Simulation summary

2H-MoS2 (P63/mmc), Gd substituting for Mo, 1 in 8 by LDA+U+SOC → calculated energy gap between occupied and unoccupied states 0.000 eV